Simulation summary

When a Ga atom (bonded to 5 O; to 4 O without the defect; 2.47 Å from the defect) at interstitial H (charge -1; as a hydroxyl; nearest metals Zn at 2.5 Å, Ga at 2.5 Å, Ga at 2.5 Å, Ga at 2.6 Å and Ga at 2.8 Å) in amorphous GaZnO_x (Ga/Zn = 5/1) is calculated with LAK on r2SCAN geometries (remark: such values missed their lab check; a learned potential made the glass; metals trap two of the electrons; includes a lasting rearrangement of the glass), the C_Q (e²qQ/h) of ⁷¹Ga is 15.1 MHz.
We ran LAK on r2SCAN geometries on a Ga atom (bonded to 4 O; 3.71 Å from the defect) at an O vacancy (charge 0; the missing O was bonded to 3 In and 1 Ga; nearest metals Ga at 1.6 Å, In at 2.0 Å, In at 2.3 Å, In at 2.7 Å and Ga at 3.4 Å) in amorphous In-Ga oxide (In:Ga = 3:1) (remark: such values missed their lab check; a learned potential made the glass; it may ionize in a larger cell) and found that its C_Q (e²qQ/h) of ⁷¹Ga is -17.2 MHz.